Relaxed structures from a DFT study of the ligand transfer F* + AlCl(CH3)2 → CH3* + AlFCl(CH3), which hands CH3 to a top Sn atom (originally bonded to 6 F) on SnF4(001)

They can include metastable forms and reference structures, such as a clean host or a free molecule. Learned potentials proposed many of the starting structures, and made any amorphous part.

A slab (AlC2ClF120H6Sn30), relaxed in r2SCAN+rVV10 with the first 40 atoms held:
160
Lattice="12.8433 0 0 0.0001 12.8432 0 0 0 27.5" pbc="T T F"
F 6.421 -0.001 6
F 2.568 1.284 6
F 11.558 2.568 6
F 7.705 3.852 6
F 3.853 5.136 6
F 0 6.421 6
F 8.99 7.705 6
F 5.137 8.99 6
F 1.284 10.274 6
F 10.274 11.558 6
Sn 6.421 -0.001 7.871
F 4.495 0.642 7.851
F 10.916 0.641 7.852
Sn 2.568 1.284 7.872
F 0.641 1.926 7.852
F 7.064 1.926 7.851
Sn 11.558 2.568 7.872
F 3.21 3.21 7.852
F 9.632 3.211 7.852
Sn 7.705 3.852 7.871
F 5.779 4.495 7.852
F 12.201 4.494 7.852
Sn 3.852 5.137 7.871
F 1.926 5.779 7.852
F 8.348 5.779 7.852
Sn -0.001 6.421 7.871
F 4.495 7.063 7.851
F 10.916 7.063 7.852
Sn 8.99 7.705 7.872
F 0.642 8.347 7.852
F 7.063 8.348 7.852
Sn 5.137 8.989 7.871
F 3.21 9.632 7.852
F 9.633 9.632 7.852
Sn 1.284 10.274 7.872
F 5.779 10.916 7.852
F 12.201 10.916 7.852
Sn 10.274 11.558 7.872
F 1.927 12.2 7.852
F 8.348 12.2 7.852
F 0.005 0.001 9.802
F 6.418 0 9.761
F 2.57 1.284 9.762
F 8.986 1.29 9.814
F 5.138 2.568 9.813
F 11.558 2.57 9.762
F 1.284 3.852 9.813
F 7.704 3.854 9.762
F 3.853 5.137 9.762
F 10.272 5.137 9.817
F 6.421 6.422 9.819
F 12.842 6.42 9.762
F 2.568 7.705 9.815
F 8.989 7.704 9.762
F 5.135 8.99 9.762
F 11.56 8.984 9.804
F 1.285 10.274 9.762
F 7.699 10.271 9.814
F 3.853 11.559 9.812
F 10.274 11.558 9.762
Sn 12.842 0 11.692
F 4.504 0.638 11.71
F 10.917 0.646 11.689
Sn 8.989 1.283 11.705
F 0.634 1.927 11.705
F 7.064 1.926 11.714
Sn 5.137 2.569 11.703
F 3.21 3.211 11.705
F 9.629 3.21 11.712
Sn 1.283 3.852 11.703
F 5.783 4.494 11.712
F 12.198 4.49 11.708
Sn 10.273 5.136 11.707
F 1.925 5.779 11.705
F 8.348 5.782 11.715
Sn 6.421 6.422 11.709
F 4.495 7.066 11.711
F 10.914 7.064 11.711
Sn 2.567 7.705 11.705
F 0.64 8.348 11.706
F 7.06 8.35 11.713
Sn 11.557 8.989 11.694
F 3.213 9.631 11.708
F 9.629 9.627 11.691
Sn 7.705 10.274 11.705
F 5.779 10.914 11.714
F 12.2 10.916 11.689
Sn 3.852 11.558 11.702
F 1.924 12.2 11.705
F 8.34 12.203 11.69
F 2.551 1.285 13.624
F 9.001 1.262 13.599
F 5.138 2.563 13.594
F 1.275 3.851 13.594
F 3.847 5.141 13.643
F 10.275 5.139 13.598
F 0.005 6.425 13.641
F 6.425 6.421 13.6
F 2.568 7.711 13.596
F 11.546 9.012 13.586
F 1.276 10.274 13.635
F 7.725 10.284 13.598
F 3.854 11.557 13.593
F 10.244 11.568 13.581
F 12.817 12.832 13.585
F 11.532 2.549 13.661
F 7.723 3.836 13.667
F 8.981 7.736 13.661
F 5.153 8.991 13.671
F 6.471 12.825 13.665
F 4.488 0.641 15.495
Sn 2.565 1.284 15.514
F 0.635 1.91 15.535
Sn 11.559 2.57 15.549
F 3.199 3.212 15.541
F 5.774 4.484 15.54
F 12.195 4.496 15.548
Sn 3.852 5.135 15.533
Sn 0 6.422 15.531
F 10.922 7.081 15.53
Sn 8.991 7.704 15.549
F 0.637 8.352 15.55
Sn 1.283 10.275 15.524
F 12.18 10.922 15.52
Sn 10.274 11.558 15.467
F 1.914 12.202 15.535
Sn 6.412 0.001 15.552
F 10.904 0.622 15.589
F 7.075 1.918 15.572
F 9.634 3.207 15.601
Sn 7.704 3.852 15.556
F 1.926 5.783 15.559
F 8.351 5.781 15.551
F 4.499 7.059 15.56
F 7.068 8.35 15.602
Sn 5.136 8.988 15.561
F 3.207 9.64 15.556
F 9.634 9.655 15.587
F 5.792 10.912 15.57
F 8.365 12.189 15.637
F 6.302 0.033 17.417
F 2.584 1.274 17.385
F 11.621 2.562 17.417
F 7.67 3.896 17.425
F 3.857 5.125 17.404
F 12.831 6.423 17.401
F 9.045 7.679 17.417
F 5.09 8.982 17.43
F 1.244 10.295 17.393
F 10.402 11.514 17.395
H 8.851 1.183 17.565
H 7.63 10.439 17.635
C 8.982 0.975 18.634
C 7.909 10.539 18.69
H 9.825 1.573 18.982
H 8.259 9.563 19.031
Al 9.276 11.912 18.987
H 8.079 1.341 19.128
H 6.987 10.775 19.227
Cl 10.733 11.464 20.462

A slab (AlC2ClF120H6Sn30), relaxed in r2SCAN+rVV10 with the first 40 atoms held:
160
Lattice="12.8433 0 0 0.0001 12.8432 0 0 0 27.5" pbc="T T F"
F 6.421 -0.001 6
F 2.568 1.284 6
F 11.558 2.568 6
F 7.705 3.852 6
F 3.853 5.136 6
F 0 6.421 6
F 8.99 7.705 6
F 5.137 8.99 6
F 1.284 10.274 6
F 10.274 11.558 6
Sn 6.421 -0.001 7.871
F 4.495 0.642 7.851
F 10.916 0.641 7.852
Sn 2.568 1.284 7.872
F 0.641 1.926 7.852
F 7.064 1.926 7.851
Sn 11.558 2.568 7.872
F 3.21 3.21 7.852
F 9.632 3.211 7.852
Sn 7.705 3.852 7.871
F 5.779 4.495 7.852
F 12.201 4.494 7.852
Sn 3.852 5.137 7.871
F 1.926 5.779 7.852
F 8.348 5.779 7.852
Sn -0.001 6.421 7.871
F 4.495 7.063 7.851
F 10.916 7.063 7.852
Sn 8.99 7.705 7.872
F 0.642 8.347 7.852
F 7.063 8.348 7.852
Sn 5.137 8.989 7.871
F 3.21 9.632 7.852
F 9.633 9.632 7.852
Sn 1.284 10.274 7.872
F 5.779 10.916 7.852
F 12.201 10.916 7.852
Sn 10.274 11.558 7.872
F 1.927 12.2 7.852
F 8.348 12.2 7.852
F 6.422 0 9.761
F 12.841 -0.001 9.815
F 2.567 1.284 9.762
F 8.997 1.285 9.806
F 5.135 2.574 9.802
F 11.559 2.567 9.762
F 1.284 3.853 9.814
F 7.706 3.854 9.762
F 3.853 5.139 9.762
F 10.274 5.136 9.817
F -0.001 6.422 9.762
F 6.422 6.422 9.815
F 2.568 7.706 9.812
F 8.99 7.704 9.762
F 5.136 8.987 9.762
F 11.556 8.99 9.821
F 1.282 10.274 9.762
F 7.71 10.267 9.818
F 3.847 11.554 9.806
F 10.276 11.558 9.762
Sn 0 -0.001 11.705
F 4.49 0.643 11.686
F 10.915 0.64 11.717
Sn 8.99 1.283 11.696
F 0.645 1.924 11.708
F 7.064 1.927 11.688
Sn 5.137 2.568 11.692
F 3.211 3.206 11.704
F 9.633 3.208 11.71
Sn 1.284 3.852 11.704
F 5.779 4.493 11.707
F 12.202 4.496 11.707
Sn 10.275 5.136 11.708
F 1.926 5.779 11.707
F 8.349 5.782 11.714
Sn 6.422 6.421 11.705
F 4.497 7.07 11.71
F 10.911 7.064 11.715
Sn 2.567 7.706 11.702
F 0.642 8.349 11.71
F 7.068 8.347 11.717
Sn 11.557 8.989 11.711
F 3.211 9.633 11.71
F 9.629 9.629 11.719
Sn 7.705 10.274 11.709
F 5.776 10.909 11.688
F 12.194 10.919 11.713
Sn 3.853 11.558 11.696
F 1.927 12.199 11.707
F 8.356 12.197 11.693
F 0.002 0 13.597
F 8.964 1.271 13.589
F 5.147 2.54 13.585
F 11.562 2.578 13.644
F 1.287 3.845 13.595
F 7.702 3.837 13.64
F 3.85 5.118 13.632
F 10.27 5.137 13.599
F -0.001 6.417 13.647
F 6.419 6.422 13.596
F 2.575 7.708 13.593
F 11.561 8.994 13.602
F 1.289 10.286 13.647
F 7.69 10.298 13.604
F 3.873 11.571 13.589
F 6.419 12.817 13.57
F 2.586 1.271 13.652
F 8.984 7.733 13.683
F 5.162 9.028 13.654
F 10.241 11.544 13.669
F 10.913 0.646 15.52
Sn 2.569 1.282 15.54
F 7.047 1.906 15.539
Sn 11.559 2.57 15.534
Sn 7.706 3.851 15.528
F 5.779 4.489 15.541
Sn 3.852 5.133 15.522
F 1.923 5.76 15.547
Sn 0.002 6.422 15.537
F 4.486 7.06 15.51
F 0.665 8.342 15.549
Sn 5.133 8.981 15.541
F 3.221 9.661 15.543
Sn 1.285 10.273 15.537
Sn 6.422 12.841 15.456
F 4.512 0.62 15.572
F 0.648 1.93 15.558
F 3.233 3.198 15.553
F 9.625 3.195 15.552
F 12.19 4.499 15.565
F 8.349 5.772 15.55
F 10.925 7.08 15.56
Sn 8.991 7.705 15.572
F 7.057 8.343 15.588
F 9.626 9.64 15.621
F 5.773 10.938 15.625
F 12.2 10.909 15.556
Sn 10.278 11.562 15.557
F 1.928 12.203 15.571
F 8.329 12.216 15.599
F 6.423 0.093 17.39
F 2.594 1.296 17.41
F 11.559 2.554 17.404
F 7.686 3.819 17.397
F 3.861 5.15 17.393
F 0.013 6.428 17.408
F 9.005 7.637 17.441
F 5.064 8.926 17.41
F 1.288 10.262 17.408
F 10.322 11.638 17.425
H 7.568 10.255 17.453
H 3.986 11.168 18.265
C 7.556 10.389 18.542
H 8.582 10.582 18.861
H 7.233 9.438 18.97
C 4.415 11.662 19.141
Al 6.362 11.86 19.052
H 3.933 12.634 19.263
H 4.153 11.046 20.006
Cl 7.224 0.467 20.338

A slab (AlC2ClF120H6Sn30), relaxed in r2SCAN+rVV10 with the first 40 atoms held:
160
Lattice="12.8433 0 0 0.0001 12.8432 0 0 0 27.5" pbc="T T F"
F 6.421 -0.001 6
F 2.568 1.284 6
F 11.558 2.568 6
F 7.705 3.852 6
F 3.853 5.136 6
F 0 6.421 6
F 8.99 7.705 6
F 5.137 8.99 6
F 1.284 10.274 6
F 10.274 11.558 6
Sn 6.421 -0.001 7.871
F 4.495 0.642 7.851
F 10.916 0.641 7.852
Sn 2.568 1.284 7.872
F 0.641 1.926 7.852
F 7.064 1.926 7.851
Sn 11.558 2.568 7.872
F 3.21 3.21 7.852
F 9.632 3.211 7.852
Sn 7.705 3.852 7.871
F 5.779 4.495 7.852
F 12.201 4.494 7.852
Sn 3.852 5.137 7.871
F 1.926 5.779 7.852
F 8.348 5.779 7.852
Sn -0.001 6.421 7.871
F 4.495 7.063 7.851
F 10.916 7.063 7.852
Sn 8.99 7.705 7.872
F 0.642 8.347 7.852
F 7.063 8.348 7.852
Sn 5.137 8.989 7.871
F 3.21 9.632 7.852
F 9.633 9.632 7.852
Sn 1.284 10.274 7.872
F 5.779 10.916 7.852
F 12.201 10.916 7.852
Sn 10.274 11.558 7.872
F 1.927 12.2 7.852
F 8.348 12.2 7.852
F 0 0.004 9.801
F 6.419 0 9.761
F 2.57 1.284 9.762
F 8.985 1.29 9.842
F 5.144 2.564 9.82
F 11.558 2.57 9.761
F 1.281 3.852 9.813
F 7.705 3.853 9.761
F 3.854 5.135 9.761
F 10.27 5.131 9.824
F 6.423 6.419 9.818
F 12.841 6.418 9.761
F 2.569 7.703 9.811
F 8.989 7.704 9.761
F 5.137 8.991 9.761
F 11.561 8.984 9.798
F 1.285 10.275 9.761
F 7.699 10.276 9.813
F 3.859 11.561 9.811
F 10.274 11.559 9.761
Sn -0.001 0 11.69
F 4.512 0.635 11.718
F 10.919 0.65 11.701
Sn 8.989 1.282 11.733
F 0.626 1.93 11.706
F 7.066 1.928 11.733
Sn 5.138 2.569 11.709
F 3.211 3.213 11.697
F 9.629 3.209 11.73
Sn 1.284 3.852 11.702
F 5.79 4.492 11.714
F 12.197 4.485 11.712
Sn 10.273 5.135 11.714
F 1.924 5.78 11.7
F 8.346 5.775 11.718
Sn 6.421 6.422 11.708
F 4.494 7.062 11.703
F 10.915 7.064 11.702
Sn 2.568 7.705 11.702
F 0.64 8.346 11.696
F 7.061 8.349 11.702
Sn 11.559 8.988 11.687
F 3.216 9.629 11.695
F 9.633 9.63 11.685
Sn 7.706 10.274 11.703
F 5.782 10.921 11.72
F 12.199 10.916 11.684
Sn 3.853 11.557 11.7
F 1.926 12.202 11.691
F 8.336 12.204 11.704
F 2.546 1.29 13.608
F 9.008 1.259 13.627
F 5.128 2.58 13.597
F 1.279 3.857 13.592
F 3.846 5.151 13.641
F 10.28 5.15 13.603
F 0.003 6.428 13.639
F 6.427 6.424 13.597
F 2.565 7.712 13.592
F 8.99 7.729 13.649
F 11.55 9.007 13.578
F 1.284 10.267 13.62
F 7.726 10.261 13.593
F 3.844 11.549 13.589
F 10.242 11.58 13.583
F 12.83 12.825 13.58
F 6.497 0.007 13.717
F 11.513 2.551 13.702
F 7.74 3.817 13.708
F 5.136 8.979 13.658
F 4.484 0.648 15.458
Sn 2.57 1.285 15.499
F 0.643 1.916 15.518
F 3.2 3.216 15.538
F 5.778 4.502 15.538
Sn 3.855 5.138 15.531
Sn 0.001 6.421 15.528
F 10.923 7.082 15.542
Sn 8.992 7.708 15.537
F 0.639 8.353 15.545
Sn 5.136 8.994 15.548
Sn 1.281 10.277 15.508
F 5.789 10.909 15.534
F 12.177 10.912 15.492
Sn 10.272 11.565 15.47
F 1.913 12.201 15.525
Sn 6.416 0.006 15.607
F 10.97 0.598 15.595
F 7.017 1.942 15.626
Sn 11.56 2.567 15.591
Sn 7.708 3.853 15.598
F 12.198 4.5 15.552
F 1.928 5.787 15.558
F 8.358 5.788 15.553
F 4.494 7.066 15.567
F 7.069 8.353 15.582
F 3.202 9.637 15.569
F 9.653 9.651 15.569
F 8.339 12.098 15.626
F 9.647 3.235 15.653
F 2.581 1.267 17.372
F 3.851 5.125 17.403
F 12.836 6.436 17.401
F 9.033 7.723 17.409
F 5.118 8.995 17.419
F 1.213 10.305 17.38
F 10.46 11.435 17.406
F 6.123 12.791 17.45
F 11.718 2.589 17.451
F 7.646 3.981 17.46
H 7.661 10.46 17.721
Cl 8.934 1.09 18.057
C 7.938 10.663 18.763
Al 9.369 11.975 18.922
H 8.234 9.703 19.196
H 7.018 10.978 19.261
H 11.503 12.726 20.121
C 10.687 12.036 20.346
H 11.117 11.048 20.53
H 10.225 12.369 21.279

A slab (CF119H3Sn30), relaxed in r2SCAN+rVV10 with the first 40 atoms held:
153
Lattice="12.8433 0 0 0.0001 12.8432 0 0 0 27.5" pbc="T T F"
F 6.421 -0.001 6
F 2.568 1.284 6
F 11.558 2.568 6
F 7.705 3.852 6
F 3.853 5.136 6
F 0 6.421 6
F 8.99 7.705 6
F 5.137 8.99 6
F 1.284 10.274 6
F 10.274 11.558 6
Sn 6.421 -0.001 7.871
F 4.495 0.642 7.851
F 10.916 0.641 7.852
Sn 2.568 1.284 7.872
F 0.641 1.926 7.852
F 7.064 1.926 7.851
Sn 11.558 2.568 7.872
F 3.21 3.21 7.852
F 9.632 3.211 7.852
Sn 7.705 3.852 7.871
F 5.779 4.495 7.852
F 12.201 4.494 7.852
Sn 3.852 5.137 7.871
F 1.926 5.779 7.852
F 8.348 5.779 7.852
Sn -0.001 6.421 7.871
F 4.495 7.063 7.851
F 10.916 7.063 7.852
Sn 8.99 7.705 7.872
F 0.642 8.347 7.852
F 7.063 8.348 7.852
Sn 5.137 8.989 7.871
F 3.21 9.632 7.852
F 9.633 9.632 7.852
Sn 1.284 10.274 7.872
F 5.779 10.916 7.852
F 12.201 10.916 7.852
Sn 10.274 11.558 7.872
F 1.927 12.2 7.852
F 8.348 12.2 7.852
F -0.001 -0.001 9.808
F 6.421 -0.001 9.761
F 2.571 1.283 9.762
F 8.979 1.28 9.827
F 5.141 2.557 9.826
F 11.555 2.568 9.761
F 7.705 3.85 9.761
F 1.283 3.852 9.809
F 3.853 5.134 9.761
F 10.273 5.138 9.809
F -0.001 6.421 9.761
F 6.422 6.421 9.809
F 2.568 7.704 9.809
F 8.99 7.708 9.761
F 5.138 8.992 9.761
F 11.56 8.99 9.81
F 1.287 10.274 9.761
F 7.7 10.285 9.826
F 3.864 11.563 9.824
F 10.272 11.559 9.761
Sn -0.001 0 11.698
F 4.506 0.637 11.736
F 10.917 0.64 11.699
Sn 8.989 1.285 11.716
F 0.632 1.929 11.694
F 7.059 1.915 11.735
Sn 5.136 2.568 11.715
F 3.207 3.21 11.698
F 9.631 3.213 11.7
Sn 1.282 3.852 11.699
F 5.78 4.495 11.698
F 12.201 4.498 11.699
Sn 10.274 5.138 11.699
F 1.923 5.779 11.699
F 8.351 5.788 11.697
Sn 6.421 6.421 11.699
F 4.492 7.054 11.694
F 10.919 7.063 11.699
Sn 2.569 7.704 11.699
F 0.642 8.344 11.699
F 7.063 8.347 11.699
Sn 11.56 8.99 11.7
F 3.211 9.629 11.697
F 9.635 9.634 11.698
Sn 7.707 10.275 11.716
F 5.783 10.927 11.737
F 12.21 10.913 11.696
Sn 3.853 11.558 11.714
F 1.925 12.201 11.696
F 8.338 12.204 11.735
F 0 0 13.589
F 2.524 1.295 13.62
F 9.02 1.3 13.605
F 5.12 2.599 13.604
F 11.567 2.579 13.637
F 1.28 3.859 13.59
F 7.713 3.889 13.624
F 3.845 5.143 13.639
F 10.281 5.141 13.59
F 6.421 6.421 13.59
F 12.842 6.421 13.648
F 2.562 7.7 13.59
F 9.005 7.705 13.637
F 5.124 8.945 13.62
F 11.564 8.984 13.591
F 7.722 10.245 13.604
F 1.281 10.263 13.638
F 3.821 11.542 13.602
F 10.313 11.546 13.626
F 6.429 0.004 13.8
F 10.936 0.644 15.548
F 4.444 0.657 15.539
Sn 2.547 1.284 15.51
Sn 11.549 2.575 15.525
F 3.183 3.213 15.549
F 9.635 3.237 15.548
Sn 7.706 3.875 15.515
Sn 3.846 5.127 15.527
Sn 0 6.421 15.537
Sn 8.998 7.716 15.526
F 7.066 8.333 15.546
Sn 5.138 8.968 15.511
Sn 1.295 10.266 15.526
F 5.752 10.869 15.537
Sn 10.298 11.558 15.517
F 0.628 1.933 15.571
F 7.075 1.98 15.561
F 5.779 4.516 15.557
F 12.209 4.494 15.566
F 1.927 5.787 15.563
F 8.355 5.795 15.557
F 4.489 7.049 15.572
F 10.916 7.054 15.569
F 0.634 8.348 15.566
F 3.207 9.599 15.554
F 9.664 9.628 15.56
F 12.217 10.909 15.564
F 1.907 12.2 15.551
F 8.399 12.177 15.559
Sn 6.421 -0.001 15.693
F 2.564 1.28 17.392
F 11.526 2.566 17.4
F 7.715 3.878 17.396
F 3.848 5.105 17.402
F 0.004 6.419 17.41
F 8.982 7.726 17.401
F 5.152 8.983 17.392
F 1.314 10.277 17.401
F 10.302 11.57 17.397
C 6.433 12.84 17.79
H 5.529 0.498 18.129
H 7.324 0.53 18.112
H 6.453 11.803 18.119

A slab (AlC2ClF120H6Sn30), relaxed in r2SCAN+rVV10 with the first 40 atoms held:
160
Lattice="12.8433 0 0 0.0001 12.8432 0 0 0 27.5" pbc="T T F"
F 6.421 -0.001 6
F 2.568 1.284 6
F 11.558 2.568 6
F 7.705 3.852 6
F 3.853 5.136 6
F 0 6.421 6
F 8.99 7.705 6
F 5.137 8.99 6
F 1.284 10.274 6
F 10.274 11.558 6
Sn 6.421 -0.001 7.871
F 4.495 0.642 7.851
F 10.916 0.641 7.852
Sn 2.568 1.284 7.872
F 0.641 1.926 7.852
F 7.064 1.926 7.851
Sn 11.558 2.568 7.872
F 3.21 3.21 7.852
F 9.632 3.211 7.852
Sn 7.705 3.852 7.871
F 5.779 4.495 7.852
F 12.201 4.494 7.852
Sn 3.852 5.137 7.871
F 1.926 5.779 7.852
F 8.348 5.779 7.852
Sn -0.001 6.421 7.871
F 4.495 7.063 7.851
F 10.916 7.063 7.852
Sn 8.99 7.705 7.872
F 0.642 8.347 7.852
F 7.063 8.348 7.852
Sn 5.137 8.989 7.871
F 3.21 9.632 7.852
F 9.633 9.632 7.852
Sn 1.284 10.274 7.872
F 5.779 10.916 7.852
F 12.201 10.916 7.852
Sn 10.274 11.558 7.872
F 1.927 12.2 7.852
F 8.348 12.2 7.852
F 6.424 -0.001 9.761
F 2.571 1.283 9.761
F 8.97 1.28 9.832
F 5.152 2.561 9.844
F 11.553 2.569 9.761
F 1.282 3.858 9.793
F 7.705 3.85 9.761
F 3.853 5.135 9.761
F 10.272 5.14 9.813
F 0.001 6.422 9.761
F 6.418 6.414 9.818
F 2.572 7.702 9.808
F 8.987 7.708 9.761
F 5.139 8.99 9.762
F 11.557 8.989 9.809
F 1.287 10.272 9.761
F 7.7 10.288 9.829
F 3.869 11.557 9.821
F 10.269 11.56 9.762
F 12.837 12.841 9.79
Sn 12.841 -0.001 11.68
F 4.518 0.632 11.723
F 10.917 0.641 11.691
Sn 8.988 1.286 11.721
F 0.63 1.929 11.672
Sn 5.134 2.566 11.734
F 3.209 3.218 11.682
F 9.625 3.216 11.702
Sn 1.281 3.852 11.682
F 5.786 4.489 11.723
F 12.202 4.501 11.692
Sn 10.273 5.139 11.703
F 1.925 5.777 11.702
F 8.349 5.783 11.706
Sn 6.421 6.419 11.708
F 4.489 7.047 11.709
F 10.918 7.064 11.701
Sn 2.568 7.704 11.698
F 0.642 8.348 11.695
F 7.062 8.346 11.699
Sn 11.559 8.991 11.699
F 3.212 9.629 11.699
F 9.635 9.634 11.7
Sn 7.704 10.274 11.718
F 5.783 10.933 11.744
F 12.215 10.913 11.687
Sn 3.852 11.557 11.711
F 1.922 12.196 11.675
F 7.057 1.918 11.765
F 8.327 12.209 11.75
F 2.567 1.295 13.536
F 0.022 0.013 13.572
F 9.034 1.303 13.608
F 5.081 2.579 13.626
F 11.565 2.579 13.626
F 1.275 3.838 13.572
F 10.289 5.136 13.593
F 0 6.43 13.646
F 6.423 6.426 13.597
F 2.556 7.706 13.588
F 9.008 7.696 13.642
F 5.13 8.976 13.624
F 11.573 8.986 13.589
F 7.725 10.245 13.605
F 1.275 10.281 13.645
F 10.349 11.547 13.604
F 3.797 11.558 13.6
F 7.713 3.888 13.673
F 3.847 5.093 13.656
F 6.351 0.031 13.864
Sn 2.557 1.287 15.423
F 10.956 0.643 15.542
F 0.653 1.912 15.515
Sn 11.558 2.576 15.513
Sn 3.857 5.123 15.544
F 1.932 5.781 15.541
Sn 0.01 6.423 15.535
F 4.484 7.051 15.504
Sn 9.002 7.716 15.532
Sn 5.139 8.969 15.516
F 3.209 9.627 15.548
F 9.671 9.63 15.537
Sn 1.294 10.276 15.532
Sn 10.293 11.563 15.495
F 8.404 12.194 15.473
F 4.375 0.564 15.638
F 7.101 1.976 15.58
F 3.079 3.223 15.568
F 9.652 3.237 15.583
Sn 7.709 3.872 15.566
F 5.782 4.519 15.584
F 12.229 4.488 15.553
F 8.361 5.796 15.579
F 10.924 7.053 15.573
F 7.069 8.329 15.553
F 0.641 8.355 15.583
F 5.769 10.86 15.585
F 12.215 10.915 15.58
F 1.879 12.241 15.555
Sn 6.429 0.006 15.757
F 2.402 1.275 17.384
F 11.621 2.547 17.387
F 7.753 3.896 17.441
F 3.833 5.225 17.411
F 0.021 6.401 17.408
F 9.002 7.753 17.405
F 5.117 8.921 17.394
F 1.327 10.323 17.404
F 10.249 11.582 17.375
F 4.683 2.473 17.648
C 6.58 12.766 17.843
H 7.506 12.237 18.061
H 6.593 0.949 18.202
H 5.71 12.237 18.224
H 1.68 4.044 18.495
Al 3.408 2.168 18.722
C 2.203 3.55 19.318
H 2.72 4.335 19.874
Cl 3.907 0.564 20.011
H 1.444 3.125 19.98

A slab (AlC2ClF120H6Sn30), relaxed in r2SCAN+rVV10 with the first 40 atoms held:
160
Lattice="12.8433 0 0 0.0001 12.8432 0 0 0 27.5" pbc="T T F"
F 6.421 -0.001 6
F 2.568 1.284 6
F 11.558 2.568 6
F 7.705 3.852 6
F 3.853 5.136 6
F 0 6.421 6
F 8.99 7.705 6
F 5.137 8.99 6
F 1.284 10.274 6
F 10.274 11.558 6
Sn 6.421 -0.001 7.871
F 4.495 0.642 7.851
F 10.916 0.641 7.852
Sn 2.568 1.284 7.872
F 0.641 1.926 7.852
F 7.064 1.926 7.851
Sn 11.558 2.568 7.872
F 3.21 3.21 7.852
F 9.632 3.211 7.852
Sn 7.705 3.852 7.871
F 5.779 4.495 7.852
F 12.201 4.494 7.852
Sn 3.852 5.137 7.871
F 1.926 5.779 7.852
F 8.348 5.779 7.852
Sn -0.001 6.421 7.871
F 4.495 7.063 7.851
F 10.916 7.063 7.852
Sn 8.99 7.705 7.872
F 0.642 8.347 7.852
F 7.063 8.348 7.852
Sn 5.137 8.989 7.871
F 3.21 9.632 7.852
F 9.633 9.632 7.852
Sn 1.284 10.274 7.872
F 5.779 10.916 7.852
F 12.201 10.916 7.852
Sn 10.274 11.558 7.872
F 1.927 12.2 7.852
F 8.348 12.2 7.852
F 6.422 0 9.762
F 2.573 1.281 9.761
F 8.973 1.284 9.827
F 5.151 2.548 9.822
F 11.552 2.567 9.762
F 1.278 3.85 9.783
F 7.707 3.848 9.761
F 3.853 5.133 9.761
F 10.267 5.134 9.81
F 6.43 6.423 9.812
F 12.839 6.422 9.761
F 2.565 7.713 9.795
F 8.991 7.708 9.761
F 5.138 8.994 9.761
F 11.559 8.995 9.813
F 1.288 10.275 9.761
F 7.7 10.284 9.843
F 3.868 11.565 9.84
F 10.269 11.56 9.762
F 0.001 12.839 9.809
Sn 0.001 -0.001 11.699
F 10.917 0.635 11.69
Sn 8.99 1.282 11.716
F 0.645 1.926 11.683
Sn 5.137 2.569 11.712
F 3.204 3.199 11.672
F 9.618 3.217 11.718
Sn 1.281 3.852 11.673
F 5.795 4.492 11.681
F 12.201 4.496 11.685
Sn 10.272 5.139 11.699
F 1.916 5.782 11.666
F 8.351 5.794 11.71
Sn 6.421 6.423 11.703
F 4.498 7.078 11.671
F 10.912 7.067 11.695
Sn 2.569 7.705 11.684
F 7.065 8.346 11.711
F 0.645 8.352 11.698
Sn 11.559 8.991 11.703
F 3.215 9.627 11.709
F 9.632 9.624 11.714
Sn 7.705 10.273 11.733
F 12.209 10.913 11.701
Sn 3.853 11.558 11.729
F 1.926 12.201 11.699
F 8.329 12.205 11.741
F 4.512 0.638 11.751
F 7.058 1.917 11.763
F 5.778 10.914 11.753
F 3.866 5.163 13.508
F 2.523 1.285 13.635
F 9.031 1.28 13.601
F 5.09 2.628 13.6
F 11.615 2.557 13.596
F 1.305 3.876 13.564
F 10.306 5.156 13.588
F 0.009 6.428 13.624
F 6.386 6.438 13.594
F 2.571 7.679 13.577
F 11.566 8.971 13.593
F 7.718 10.234 13.621
F 3.81 11.534 13.617
F 10.307 11.534 13.63
F 0.005 12.838 13.59
F 7.675 3.961 13.677
F 8.975 7.669 13.703
F 5.13 8.928 13.693
F 1.284 10.272 13.65
F 6.392 12.797 13.836
F 7.048 1.98 15.444
F 9.651 3.233 15.395
Sn 3.855 5.121 15.392
F 10.956 0.629 15.541
Sn 2.546 1.29 15.525
Sn 11.543 2.57 15.485
F 3.185 3.242 15.477
F 12.229 4.489 15.528
F 5.786 4.614 15.537
F 1.956 5.767 15.508
Sn 0.005 6.415 15.51
Sn 1.289 10.269 15.538
Sn 10.285 11.551 15.521
F 4.414 0.614 15.565
F 0.632 1.953 15.566
Sn 7.706 3.854 15.569
F 4.421 7.026 15.628
F 10.929 7.052 15.595
Sn 8.993 7.698 15.592
F 0.654 8.335 15.556
F 7.049 8.294 15.638
Sn 5.134 8.962 15.582
F 3.203 9.609 15.565
F 9.64 9.622 15.561
F 5.776 10.853 15.64
F 12.205 10.888 15.565
F 1.882 12.214 15.606
F 8.398 12.197 15.573
Sn 6.412 0.019 15.73
F 8.376 5.768 15.666
F 2.542 1.384 17.403
F 11.489 2.595 17.36
F 8 3.619 17.406
F 3.676 5.024 17.353
F 0.083 6.381 17.382
F 1.296 10.253 17.413
F 10.304 11.557 17.402
F 9.051 7.766 17.462
F 5.064 8.954 17.457
F 5.303 3.005 17.589
C 6.465 0.073 17.825
H 7.208 0.818 18.1
H 5.477 0.376 18.162
H 6.735 11.924 18.177
Cl 6.29 5.917 18.465
Al 4.896 4.306 18.59
H 3.085 3.279 20.037
C 3.949 3.922 20.22
H 3.595 4.834 20.704
H 4.594 3.406 20.936
